{"compound": "uncovered (110) face of tungsten", "system": "surface W atom (bonded to 10 W, and to O of the adsorbate; 0.1 Å above the adsorbate-free surface's top heavy atom) beside reacted CoCp(CO)2 (split into C6H5CoO (on W) and CO (on W)), 0.88 nm⁻² coverage", "method": "r2SCAN ΔSCF on r2SCAN+rVV10 geometries", "remark": "its lab check passed, but had no case like this; other products may be lower", "W 4f7/2 XPS peak position on a Fermi-referenced binding-energy scale calibrated with one measured line [eV]": 31.40, "W 4f7/2 core-level shift with respect to the substrate line [eV]": 0.01, "W 4f7/2 initial-state shift vs. the substrate line [eV]": 0.20, "final-state relaxation term in BE(W 4f7/2) − BE(substrate W 4f7/2) [eV]": -0.19}